First-principles data

NbSr2TlO6 (P2_1/c) was studied in PBEsol, where its bulk modulus B equals 139 GPa. Within r2SCAN+rVV10, Cu4Hf8NaSi8As4Te2Se2Cl (I4/mmm) is found to have a bulk modulus B of 76 GPa.